Calculated properties

At the LAK on r2SCAN geometries level, an O atom (neighbours Ga at 1.95 Å (which has 5 O), Ga at 2.01 Å (6 O), In at 2.07 Å (5 O), Ga at 2.26 Å (4 O); 2.57 Å from the defect) at interstitial H (charge -1; as H on metal; nearest metals Ga at 1.6 Å, In at 2.1 Å, Ga at 3.0 Å, Ga at 3.0 Å and Ga at 3.3 Å) in amorphous In-Ga-O with In:Ga = 1:5 (remark: such values missed their lab check; a learned potential made the glass; usually not the lowest form at this charge) shows a ¹⁷O quadrupolar coupling constant C_Q of 3.82 MHz and a ηQ of 0.80.

At the DFT-r2SCAN level, an O atom (bonded to 1 In and 2 Ga; 2.50 Å from the defect) at interstitial H (charge -1; as a hydroxyl; nearest metals Ga at 2.3 Å, Ga at 2.5 Å, In at 2.6 Å, Ga at 2.6 Å and In at 2.9 Å) in amorphous In-Ga-O with In:Ga = 1:1 (remark: such values missed their lab check; a learned potential made the glass; metals trap two of the electrons, and in HSE06 such forms are almost never as stable as charge +1; includes a lasting rearrangement of the glass) shows a ¹⁷O quadrupolar coupling constant C_Q of 4.87 MHz and a ηQ of 0.69.

According to LAK on r2SCAN geometries, an O atom (of a hydroxyl; neighbours In at 2.25 Å (which has 6 O), In at 2.29 Å (6 O), In at 2.30 Å (6 O); H at 0.983 Å; 0.98 Å from the defect) at interstitial H (charge +1; as a hydroxyl; nearest metals Zn at 2.4 Å, In at 2.5 Å, In at 2.6 Å, In at 2.7 Å and Zn at 2.8 Å) in amorphous In-Zn-O with In:Zn = 2:1 (remark: such values missed their lab check; a learned potential made the glass) has a ¹⁷O quadrupolar coupling constant C_Q of -5.51 MHz and a ηQ of 0.49.

At the HSE06 on r2SCAN geometries level, an O atom (bonded to 1 Ga and 3 Zn; 2.93 Å from the defect) at an O vacancy holding one H (charge +1; as H on metal; the missing O was bonded to 2 Ga and 1 Zn; nearest metals Ga at 2.1 Å, Zn at 2.3 Å, Ga at 2.4 Å, Ga at 3.0 Å and Zn at 3.2 Å) in amorphous Ga-Zn oxide (Ga:Zn = 1:2) (remark: such values missed their lab check; a learned potential made the glass; includes a lasting rearrangement of the glass) shows a ¹⁷O quadrupolar coupling constant C_Q of -3.12 MHz.

At the HSE06 on r2SCAN geometries level, an O atom (bonded to 1 In and 2 Ga; 3.77 Å from the defect) at interstitial H (charge -1; as a hydroxyl; nearest metals Zn at 2.4 Å, Ga at 2.6 Å, In at 2.7 Å, In at 2.8 Å and Ga at 3.0 Å) in amorphous indium gallium zinc oxide with an atomic ratio of In:Ga:Zn = 2:3:1 (remark: such values missed their lab check; a learned potential made the glass; it may ionize in a larger cell; metals trap two of the electrons, and in HSE06 such forms are almost never as stable as charge +1) shows a ¹⁷O quadrupolar coupling constant C_Q of 5.37 MHz.

According to LAK on r2SCAN geometries, an O atom (bonded to 2 Ga and 2 Zn; 3.07 Å from the defect) at interstitial H (charge +1; as a hydroxyl; nearest metals Ga at 2.4 Å, Ga at 2.4 Å, Zn at 2.6 Å, Zn at 2.7 Å and In at 2.8 Å) in amorphous indium gallium zinc oxide with an atomic ratio of In:Ga:Zn = 1:2:1 (remark: such values missed their lab check; a learned potential made the glass) has a ¹⁷O quadrupolar coupling constant C_Q of -3.05 MHz.

At the LAK on r2SCAN geometries level, an O atom (bonded to 1 In and 3 Zn; 3.78 Å from the defect) at an O vacancy (charge 0; the missing O was bonded to 2 In and 2 Zn; nearest metals In at 1.9 Å, In at 1.9 Å, Zn at 2.2 Å, Zn at 2.3 Å and Ga at 3.4 Å) in amorphous InGaZnO4 cooled from the melt at 3 K/ps (remark: such values missed their lab check; a learned potential made the glass) shows a ¹⁷O quadrupolar coupling constant C_Q of -2.91 MHz.

According to LAK on r2SCAN geometries, an O atom (bonded to 2 In, 1 Ga and 1 Zn at 1.94 to 2.17 Å) in amorphous indium gallium zinc oxide with an atomic ratio of In:Ga:Zn = 1:4:1 (defect-free, melt-quenched sample 4) (remark: such values missed their lab check; a learned potential made the glass) has a ¹⁷O quadrupolar coupling constant C_Q of -2.91 MHz.

According to HSE06 on r2SCAN geometries, an O atom (bonded to 3 In and 1 Zn; 3.81 Å from the defect) at an O vacancy holding two H (charge +2; as one H on metal and a hydroxyl; the missing O was bonded to 2 In and 1 Zn; nearest metals Zn at 1.8 Å, In at 2.2 Å, In at 2.5 Å, In at 3.4 Å and In at 3.4 Å) in amorphous In-Zn-O with In:Zn = 5:1 (remark: such values missed their lab check; a learned potential made the glass) has a ¹⁷O quadrupolar coupling constant C_Q of 3.50 MHz.

At the LAK on r2SCAN geometries level, an O atom (bonded to 2 In and 1 Ga at 1.85 to 2.16 Å) in amorphous In-Ga-O with In:Ga = 2:1 (defect-free, melt-quenched sample 7) (remark: such values missed their lab check; a learned potential made the glass) shows a ¹⁷O quadrupolar coupling constant C_Q of 4.72 MHz.

According to r2SCAN with semicore states, an O atom (bonded to 1 Ga and 2 Zn at 1.80 to 1.97 Å) in amorphous Ga-Zn-O with Ga:Zn = 2:1 (defect-free, melt-quenched sample 7) (remark: such values missed their lab check; a learned potential made the glass) has a ¹⁷O quadrupolar coupling constant C_Q of 4.26 MHz.

According to LAK on r2SCAN geometries, an O atom (bonded to 1 Ga and 3 Zn; 3.50 Å from the defect) at interstitial H (charge -1; as a hydroxyl; nearest metals Zn at 2.3 Å, Zn at 2.5 Å, Zn at 2.6 Å, Zn at 2.6 Å and Ga at 2.8 Å) in amorphous Ga-Zn-O with Ga:Zn = 1:1 (remark: such values missed their lab check; a learned potential made the glass; metals trap two of the electrons) has a ¹⁷O quadrupolar coupling constant C_Q of 1.04 MHz.

At the DFT-r2SCAN level, an O atom (bonded to 3 Ga; 3.55 Å from the defect) at an O vacancy holding one H (charge +1; as H on metal; the missing O was bonded to 1 In and 2 Ga; nearest metals Ga at 1.9 Å, In at 2.2 Å, Ga at 2.3 Å, Ga at 3.1 Å and Ga at 3.7 Å) in amorphous In-Ga-O with In:Ga = 1:2 (remark: such values missed their lab check; a learned potential made the glass) shows a ¹⁷O quadrupolar coupling constant C_Q of 4.13 MHz and a ηQ of 0.76.

At the DFT-r2SCAN level, an O atom (bonded to 1 Ga and 2 Zn; 1.83 Å from the defect) at interstitial H (charge +1; as a hydroxyl; nearest metals Zn at 2.4 Å, Ga at 2.5 Å, Zn at 2.6 Å, Ga at 2.6 Å and Zn at 2.8 Å) in amorphous Ga-Zn-O with Ga:Zn = 1:5 (remark: such values missed their lab check; a learned potential made the glass) shows a ¹⁷O quadrupolar coupling constant C_Q of 3.57 MHz and a ηQ of 0.68.